Calculated properties

At the DFT-r2SCAN level, C substituting for As at the Al core of a 30° Shockley partial in aluminium arsenide (AlAs) in F-43m, No. 216 (Burgers vector 1/6⟨112⟩, line along ⟨110⟩, glide plane (111), core structure: glide set, with its core atoms paired along the line, one defect per 16.1 Å of line) shows a nearest-neighbour distance of C in the bulk, charge state -1 of 2.02 angstrom and a net charge on the carbon atom from Löwdin population analysis, for the bulk defect with total charge -1 of -1.05 e.